a Ge vacancy near the interface of SiO2 on Si0.5Ge0.5(001) strained to Si (6.2 Å into the Si0.5Ge0.5 from interface 2, at a site bonded to 2 Ge + 2 Si) was studied in HISS (remark: one site in one model; one charge is only metastable; not converged with the cell's size; the same calculation in HSE06 missed its lab check), where its transition level above valence band of Si0.5Ge0.5 (+1/0) equals -0.05 eV.